First-principles data

Within ωB97X-D3(BJ), gaseous Mg(OMe)⁺ (singlet, cation of: methoxomagnesium) is found to have a Mg–O separation of 1.698 Å.
Within ωB97X-D3(BJ), gaseous Mg(O2CH) (name: (formato)magnesium) is found to have a distance between the central Mg atom and a coordinating O atom of 2.057 Å and an O–Mg–O angle of 65 deg.
Within ωB97X-D3(BJ), gaseous Mg(OAc)⁺ (singlet, cation of: (acetato)magnesium) is found to have a distance between the central Mg atom and a coordinating O atom of 1.914 Å and an O–Mg–O angle of 70 deg.